DFT results

We ran harmonic transition-state theory on r2SCAN+rVV10//rev-vdW-DF2 on bond cleavage in adsorbed SiH3F yielding SiH2F* + H* on the Mo/Si termination of tetragonal MoSi2(110) (remark: the same calculation in rev-vdW-DF2 missed its lab check on barriers; it probably has a faster way to split) and found that its log10 of the forward rate constant in s⁻¹ (200 °C) is 12.5, its log10 of the forward rate constant in s⁻¹ (300 °C) is 12.7, its log10 of the forward rate constant in s⁻¹ (400 °C) is 12.7, its log10 of the backward rate constant in s⁻¹ (300 °C, per site at unit coverages) is 13.0 and its log10 of the reaction probability per collision from the gas (300 °C) is 0.0.

We ran r²SCAN on Ga-substituted 3C-SiC (F-43m, 0.926% of the C sublattice, dopant concentration 4.5×10²⁰ cm⁻³) (periodic dopants in charge state q = 0, undoped lattice parameters from r2SCAN, w/o SOC) (remark: not checked against measurements) and found that its shift on doping of the lowest level into which the conduction band edge splits (minority spin) is -0.031 eV, its spectral weight of the lowest level into which the conduction band edge splits (minority spin) is 33 %, its shift on doping of the second-lowest level into which the conduction band edge splits (minority spin) is 0.035 eV and its spectral weight of the second-lowest level into which the conduction band edge splits (minority spin) is 66 %.

When gaseous WO2Et2 (name: diethyldioxotungsten) is calculated with PBE0-D3(BJ)//ωB97X-D3(BJ) (remark: not checked against measurements), the vertical ionization energy is 9.89 eV, the adiabatic ionization energy (the cation is rearranged) is 9.30 eV, the vertical electron affinity is 0.62 eV, the adiabatic electron affinity is 1.17 eV and the anion vertical detachment energy is 1.87 eV.

When I_ad on the N/Ti-terminated (100) facet of TiN is calculated with detailed balance with unit sticking on RPBE//rev-vdW-DF2 (remark: the same calculation in rev-vdW-DF2 missed its lab check on binding energies), the log10 of the desorption rate constant in s⁻¹ (200 °C) is -13.0, the log10 of the desorption rate constant in s⁻¹ (300 °C) is -8.3 and the log10 of the desorption rate constant in s⁻¹ (400 °C) is -5.0.

When the reaction Al(N(CH3)2)I* → AlI* + N(CH3)2* on Al-terminated θ-CuAl2(001) is calculated with RPBE//rev-vdW-DF2 (remark: this method puts whole depositions too far uphill), the reaction energy (each species adsorbed separately) is 0.65 eV.

We ran HSE06 on r2SCAN+rVV10 geometries on a free-standing brookite TiO2(100) slab with 6 cation layers (orientation given for a 9.2 × 5.4 × 5.1 Å bulk cell, top and bottom each with 1 × (O exchanged for 2 Cl) per 28 Å²) (remark: not checked against measurements; these methods wrongly put other TiO2 phases below rutile) and found that its energy relative to the bulk rutile (P42/mnm) phase and free HCl and H2O at 0 K is 163.8 meV per cation and its energy of the crystal that it was cut from relative to the bulk rutile (P42/mnm) phase is -41.7 meV per cation.

We ran HSE06 on r2SCAN geometries on an O atom (bonded to 3 Ga at 1.84 to 2.03 Å) (the lower in coupling of 2 such) in Ga2O3 (amorphous) (undefected host, quenched structure no. 1) (remark: such values missed their lab check; a learned potential made the glass) and found that its quadrupole coupling C_Q of ¹⁷O is 4.14 MHz.

We ran ωB97M-V/SMD//B3LYP-D4 on the aqueous cleavage of the Sc-N bond of Sc(OH)2(H2O)-NHSc(OH)2(H2O) (a cluster model of ScN) by HF2⁻ (3 further explicit waters, etchant at 1 mol/L, a path on which the metal first binds the new group) (remark: this method missed its lab check; the metal has fewer neighbors than in many solids, so may react far more easily than its film; the metal may hold too few waters; ωB97M-V's barriers on metals are below measured ones; forms with a further bridge, which can be much lower, were left out) and found that its gas-phase electronic part of the Gibbs energy barrier at 25 °C is 42.2 kJ/mol, its continuum solvation part of the Gibbs energy barrier at 25 °C is 14.3 kJ/mol, its zero-point part of the Gibbs energy barrier at 25 °C is -5.0 kJ/mol, its thermal enthalpy part of the Gibbs energy barrier at 25 °C is -1.3 kJ/mol and its entropic (-TΔS) part of the Gibbs energy barrier at 25 °C is 1.5 kJ/mol.

When the reaction La* + 3 Cl* + 2 NH3(g) → La vacancy + LaCl3(NH3)2(g) at a top La atom (originally bonded to 8 Cl) on (10-10) LaCl3 (periodic surface cell, 1.96 nm² in area) is calculated with ωB97M-V//r2SCAN+rVV10 (remark: not checked against measurements), the overall reaction energy per atom removed is 3.07 eV.

We ran RPBE on rescaled PBEsol geometries on the crystal surface cut parallel to the (3 3 -2) plane of WSi2 (C11b structure, unreconstructed, vicinal to (110), second lowest-energy edge termination in PBEsol at midway chemical potentials, whose least coordinated atom is Si with 5 neighbours, stoichiometric) (remark: not checked against measurements) and found that its surface energy is 2.2 J/m².

We ran scalar-relativistic r2SCAN on the isolated neutral P–Au diatomic system (projectile: Au, target: P at rest, energy: lab frame, scattering: classical, potential: repulsive part, state: lowest found) (remark: not checked against measurements) and found that its nuclear stopping cross section (at 736 eV) is 695 eV Å², its nuclear stopping cross section (at 2208 eV) is 1330 eV Å², its nuclear stopping cross section (at 7359 eV) is 2370 eV Å² and its nuclear stopping cross section (at 22077 eV) is 3610 eV Å².

When cyclo[CCCCHCHCH]* → CCHCHCHCC* on Al-terminated RuAl(100) is calculated with harmonic transition-state theory on RPBE//rev-vdW-DF2 (remark: only an estimate, as no saddle converged), the log10 of the forward rate constant in s⁻¹ (200 °C) is -11.8, the log10 of the forward rate constant in s⁻¹ (300 °C) is -7.4, the log10 of the forward rate constant in s⁻¹ (400 °C) is -4.4 and the log10 of the backward rate constant in s⁻¹ (300 °C) is 7.3.

We ran r2SCAN + spin-orbit coupling on SrHg2 (P6/mmm, #191) (after r2SCAN structural relaxation) (remark: the lattice has imaginary phonons at 295 K in one or more functionals) and found that its product ρλ of resistivity and mean free path (constant mean free path, along a) is 18.3 ×10⁻¹⁶ Ω m², its product ρλ of resistivity and mean free path (constant mean free path, along c) is 17.7 ×10⁻¹⁶ Ω m² and its product ρλ of resistivity and mean free path (constant mean free path, from the conductivity's mean over directions) is 18.1 ×10⁻¹⁶ Ω m².

We ran ωB97M-V//r2SCAN+rVV10 on the ligand transfer F* + HCl → Cl* + HF, which hands Cl to a top Hf atom (originally bonded to 5 F and 3 O) on fluorinated (-111) facet of m-HfO2 carrying 18.3 F per square nanometre (periodic surface cell, 1.31 nm² in area) (remark: not checked against measurements; the ligand ends on another atom; the starting site has a lower form; the surface is metastable, as it has a lower form) and found that its reaction energy (from the separated reactants to the separated products) is 0.41 eV.

We ran ωB97M-V/SMD//B3LYP-D4 with no outer waters on [RuO(HO2)(O2)(OH)(H2O)] (solvent: water) (trigonal bipyramidal, triplet, ligand bound by 2 O, protonated at O; ligand, in any protonation state: peroxide) (remark: a ligand is largely a radical, so the oxidation state is only formal) and found that its HOMO energy is -9.274 eV, its LUMO energy (may be a diffuse state) is -1.400 eV, its continuum solvation energy is -109.6 kJ/mol and its dipole moment is 9.63 D.

We ran r2SCAN with a full core hole on an O atom (neighbours Ga at 1.90 Å (which has 4 O), Zn at 2.05 Å (4 O), In at 2.16 Å (5 O), In at 2.30 Å (6 O)) in InGaZnO4 (amorphous) (pristine, quenched model 3, 1 eV broadening, energies calibrated against the measured ZnO peak) (remark: not checked against measurements; a learned potential made the glass) and found that its peak cross-section of the O K-edge absorption (1st of 3 peaks) is 1.30 Mb, its peak cross-section of the O K-edge absorption (2nd of 3 peaks) is 0.88 Mb and its peak cross-section of the O K-edge absorption (3rd of 3 peaks) is 0.38 Mb.